{"compound": "MgTi2C", "space_group": "R-3m", "system": "(11-20) surface, 4.6 Å film", "method": "DFT-HSE06", "calculated band gap E_g [eV]": 0.0}
{"compound": "Pd7CuAs2", "space_group": "I4/mmm", "system": "(100) surface, 5.9 Å film", "method": "DFT-HSE06", "calculated band gap E_g [eV]": 0.0}
{"compound": "lead tin sulfide (PbSnS2)", "space_group": "C2/m, monoclinic", "system": "(010) surface, thickness t = 16.4 Å", "method": "DFT-r2SCAN", "remark": "doubtful: the cells may differ in a second way, such as a distortion that only some of them made, so their differences needn't come from the stated change", "calculated band gap E_g [eV]": 1.0, "expt.": "bulk PbSnS2 (Pnma): optical gap 1.05 eV"}
{"compound": "monoclinic yttrium sesquioxide", "space_group": "C2/m, monoclinic", "method": "DFT-HSE06", "calculated band gap E_g [eV]": 5.6, "expt.": "Y2O3 (cubic, Ia-3): band gap 5.6 eV"}
{"compound": "Ba-Ir-In compound BaIrIn2", "space_group": "R3m, rhombohedral", "method": "HSEsol", "calculated band gap E_g [eV]": 0.0}
{"compound": "hafnium molybdenum germanide (HfMoGe)", "space_group": "Pnma, orthorhombic", "system": "(001) surface, thickness t = 12.4 Å", "method": "optB86b-vdW", "calculated band gap E_g [eV]": 0.0}
{"compound": "Sb4O2S2TeSe", "space_group": "Cm, monoclinic", "method": "r2SCAN0", "calculated band gap E_g [eV]": 2.0}
{"compound": "Ti-Mo-Co compound Ti4MoCo3", "space_group": "P4/mmm, tetragonal", "system": "(110) surface, thickness t = 8.5 Å", "method": "r2SCAN+rVV10", "calculated band gap E_g [eV]": 0.0}